DFT results

sX-LDA gives CdNiC2O6 (R-3, No. 148) (biaxial ε_∥ = +2%, (0001) plane) a total magnetic moment per atom of 0.20 μB/atom.

HSE06 predicts that Mn2InGe (P4/mmm) (remark: doubtful: it relaxed to a cell whose proportions differ from the given one's by over 8%) has a total magnetic moment per atom of 2.16 μB/atom.

r²SCAN gives intermetallic CoPtAl2 (P21, No. 4) a total magnetic moment per atom of 0.27 μB/atom.

r²SCAN predicts that nickel zirconium oxide (NiZrO3) (R-3, No. 148) (biaxial ε_∥ = +1%, (10-10) plane) has a total magnetic moment per atom of 0.40 μB/atom.

r²SCAN+SOC gives lithium titanium telluride (LiTiTe2) (P-3m1, No. 164) (at the lattice parameters of LiScTe2) a total magnetic moment per atom of 0.25 μB/atom.

PBEsol gives nickel silver telluride (NiAgTe) (F-43m, No. 216) (at the lattice parameters of NiCuTe) a total magnetic moment per atom of 0.00 μB/atom.

PBEsol+SOC predicts that intermetallic CrAu2 (Fmmm, No. 69) has a total magnetic moment per atom of 0.00 μB/atom.

vdW-DF2 gives D022 VPd3 (I4/mmm) (+2% biaxial strain in the (001) plane) a total magnetic moment per atom of 0.26 μB/atom.

LDA predicts that cobalt manganese oxide (Co2Mn3O8) (P63mc, No. 186) (remark: not the ground state) has a total magnetic moment per atom of 0.83 μB/atom.

r²SCAN predicts that Ta2Mn2Ir3Rh (Fmmm) (remark: doubtful: it relaxed to a cell whose proportions differ from the given one's by over 8%) has a total magnetic moment per atom of 0.94 μB/atom.

LDA gives intermetallic Fe2PtPd (P4/mmm, No. 123) ((001) plane strained biaxially by +2.4%, remaining dimensions unchanged) a total magnetic moment per atom of 1.59 μB/atom.

HSE06 predicts that intermetallic MnGa (P213, No. 198) has a total magnetic moment per atom of 1.99 μB/atom.

LDA+U gives gadolinium gallium oxide (GdGaO3) (R-3c, No. 167) a total magnetic moment per atom of 1.40 μB/atom.

LDA predicts that cobalt gallium sulfide (CoGa2S4) (I-4, No. 82) has a total magnetic moment per atom of 0.43 μB/atom.

PBEsol predicts that BaSrCaFeS6 (F-43m, No. 216) has a total magnetic moment per atom of 0.29 μB/atom.

r²SCAN gives MnRuNiAl (F-43m) (+2.25% uniaxial strain along [001], other dimensions held) a total magnetic moment per atom of 1.02 μB/atom.